{"formula": "TaAg3", "sg": "Pm-3m", "case": "-1.5% uniaxial strain along [111]", "xc": "PET-OMat-S (machine-learned potential)", "energy difference ΔE with respect to the unstrained lattice [meV atom⁻¹]": 1.350, "uniaxial stress (tension positive) [GPa]": -1.449}
{"formula": "Li2TeO3", "sg": "C2/c", "xc": "PBE+D3(BJ)", "calculated VBM–CBM gap [eV]": 3.3}
{"formula": "Fe2GaInO6", "sg": "P-3m1", "case": "under biaxial strain of -0.75% in the (10-10) plane", "xc": "DFT (PBE)", "magnetic moment [μ_B/atom]": 0.5}
{"formula": "TaNb2B2", "sg": "P4/mbm", "case": "+4.5% biaxial strain in the (001) plane", "xc": "DFT (r2SCAN)", "volume [A^3/atom]": 13}